Computed values

* cubic Mg4TeO7 (F-43m), -2.4% biaxial strain in the (001) plane: LAK calculated direct gap Eg,dir 1.638 eV
* tungsten telluride (WTe2), 2D form: SCAN valence band maximum below the vacuum level 4.8 eV